First-principles data

Compound	Space group	Theory	Result
Cs2MoBr2Cl4	I4/mmm	r²SCAN+U+rVV10	mean Bader charge on cesium atoms 0.87 e; mean Bader charge on molybdenum atoms 1.93 e; mean Bader charge on bromine atoms -0.60 e; mean Bader charge on chlorine atoms -0.62 e
Y2PdAg	P4/mmm	DFT-r2SCAN	absorptive part of the interband relative permittivity at 0.5 eV 31; absorptive part of the interband relative permittivity at 0.75 eV 17; absorptive part of the interband relative permittivity at 1 eV 13; absorptive part of the interband relative permittivity at 1.25 eV 10; absorptive part of the interband relative permittivity at 1.5 eV 7.0; absorptive part of the interband relative permittivity at 2 eV 7.4
C5H9BrI5N5O	P-1	r²SCAN+rVV10	Br quadrupolar coupling constant CQ (absolute value) 37.8 MHz; highest Br NQR frequency 19.4 MHz
SrMgIn	Pnma	DFT-r2SCAN	44 component of the elastic stiffness tensor in Voigt notation 32.1 GPa; 55 component of the elastic stiffness tensor in Voigt notation 15.0 GPa; 66 component of the elastic stiffness tensor in Voigt notation 19.8 GPa
Fr2CuI5	Fmmm	r²SCAN+rVV10	average QTAIM atomic volume of Fr 45.2 Å³; average QTAIM atomic volume of Cu 22.0 Å³; average QTAIM atomic volume of I 51.4 Å³
MgZnGeO4	Imma	DFT-r2SCAN	average QTAIM atomic volume of Mg 4.4 Å³; average QTAIM atomic volume of Zn 8.3 Å³; average QTAIM atomic volume of Ge 7.8 Å³; average QTAIM atomic volume of O 12.7 Å³
Gd2Te3	Pnma	r²SCAN+rVV10	electron density-of-states effective mass 0.43 m₀; Nc at 300 K 7e+18 per cm³; energy separation to the next conduction band of the same spin 0.46 eV; mh* 0.62 m₀; density of states effective mass of holes 0.72 m₀; Nv at 300 K 1.5e+19 per cm³
AcFeHfO5	C2/c	r²SCAN+U	magnetization M 0.00 μ_B/atom